DFT results

r2SCAN+rVV10 with HSE06 band edges predicts that chalcopyrite InAlAs2 in I-42d has a p-type Fermi-level pinning energy relative to the valence band maximum of -0.37 eV and a depth of the n-type pinning level below E$_{C}$ of -0.44 eV.
r2SCAN+rVV10 with HSE06 band edges gives dirubidium disulfide (Rb$_{2}$S$_{2}$) in P$\bar{6}$2m, no. 189 (remark: only lower bounds) a p-type Fermi-level pinning energy relative to the valence band maximum of -0.35 eV.
r2SCAN with HSE06 band edges gives Mg$_{2}$Si$_{2}$AsP$_{3}$ in C2, no. 5 a p-type Fermi-level pinning energy relative to the valence band maximum of 0.30 eV and a depth of the n-type pinning level below E$_{C}$ of -0.25 eV.
r2SCAN+rVV10 with HSE06 band edges gives RbGe$_{3}$As$_{3}$ in Pnma, no. 62 a p-type Fermi-level pinning energy relative to the valence band maximum of 0.25 eV and a depth of the n-type pinning level below E$_{C}$ of 0.34 eV.
r2SCAN with HSE06 band edges predicts that stannite CZSiS in I$\bar{4}$2m, no. 121 has a p-type Fermi-level pinning energy relative to the valence band maximum of 0.19 eV and a depth of the n-type pinning level below E$_{C}$ of 1.39 eV.
r2SCAN with HSE06 band edges predicts that Ra$_{2}$In$_{2}$O$_{5}$ in Ima2, no. 46 has a p-type Fermi-level pinning energy relative to the valence band maximum of 0.42 eV and a depth of the n-type pinning level below E$_{C}$ of -0.59 eV.
r2SCAN with HSE06 band edges predicts that baddeleyite-type TiO2 in P21/c has a p-type Fermi-level pinning energy relative to the valence band maximum of 1.19 eV and a depth of the n-type pinning level below E$_{C}$ of -0.10 eV.
r2SCAN with HSE06 band edges gives SrMgP$_{3}$O$_{2}$N$_{5}$ in P2$_{1}$/c, no. 14 a p-type Fermi-level pinning energy relative to the valence band maximum of 1.21 eV and a depth of the n-type pinning level below E$_{C}$ of 1.92 eV.